First-principles data

According to r²SCAN, Zr diffusion in fcc Al (bulk) (remark: this method missed its lab check) has an energy of the substitutional Zr above the most stable state of Zr there of 0.00 eV and an energy of the pair of substitutional Zr and a vacancy on Al sites above the most stable state of Zr there of 0.60 eV.